First-principles data

With r2SCAN+rVV10, we obtain for a shorted capacitor of tetragonal (P4mm) PbTiO3 (001) between Ru(0001) electrodes (11 cation planes thick, ending in TiO2, hcp Ru strained to fit the film, abrupt single-domain model) (remark: not checked against measurements) an algebraically smaller principal strain of the electrode made commensurate with the film (compression negative) of -2.2 % and a first principal strain ε_1 of the electrode lattice-matched to the film (tension positive) of 1.6 %.
Calculations on a shorted capacitor of monoclinic (P21/c) HfO2 (001) between O-ended IrO2(100) electrodes (8 cation planes thick, clamped to the polar phase's lattice, twofold axis a along the polar phase's long axis, rutile IrO2 strained to fit the film, abrupt single-domain model) with r2SCAN+rVV10 (remark: not checked against measurements) yield an algebraically smaller principal strain of the electrode made commensurate with the film (compression negative) of -5.1 % and a first principal strain ε_1 of the electrode lattice-matched to the film (tension positive) of -3.4 %.
Calculations on a shorted capacitor of polar (Pca21) Hf0.5Zr0.5O2 (001) between Ni(001) electrodes (10 cation planes thick, ordered alloy, fcc Ni strained to fit the film, abrupt single-domain model, polarization counted from cubic fluorite) with r2SCAN+rVV10 (remark: not checked against measurements) yield an algebraically smaller principal strain of the electrode made commensurate with the film (compression negative) of -3.2 % and a first principal strain ε_1 of the electrode lattice-matched to the film (tension positive) of 0.8 %.